At the hybrid DFT (HSE06) level, Bi2O2(SeO3) in No. 36 shows a theoretical least direct gap of 4.23 eV. According to hybrid DFT (HSE06), CaBe(CO3)2 in C2221 has a theoretical least direct gap of 7.31 eV and a density of 2.05 g/cm³. At the DFT (r2SCAN) level, CsPb in No. 86 shows a theoretical least direct gap of 0.53 eV. According to r2SCAN+U, NiRhF6 in No. 148 has a theoretical least direct gap of 0.47 eV. According to r2SCAN+rVV10, potassium fluoride in No. 225 (no spin) has a theoretical least direct gap of 6.92 eV. Measurements on KF (rocksalt, Fm-3m) find a band gap of 10.7 eV. At the DFT (r2SCAN) level, Li3Al2H8(BH4) in No. 4 shows a theoretical least direct gap of 6.20 eV. At the DFT (PBE) level, Mg2VNi3Sb3 in No. 44 shows a theoretical least direct gap of 0.47 eV. According to r2SCANh, TaOsZnAl in No. 216 has a theoretical least direct gap of 1.03 eV and a density of 12.99 g/cm³. At the HSEsol level, RbPSe3 in P3121 shows a theoretical least direct gap of 2.22 eV, a density of 3.89 g/cm³ and an energy above competing phases of -14 meV/atom. At the hybrid DFT (HSE06) level, KLaO2 in No. 166 shows a theoretical least direct gap of 5.23 eV. According to hybrid DFT (HSE06), Cs2TeBr2F4 in No. 139 has a theoretical least direct gap of 3.31 eV. At the hybrid DFT (HSE06) level, Ra2P2S6 in P21/c shows a theoretical least direct gap of 4.34 eV.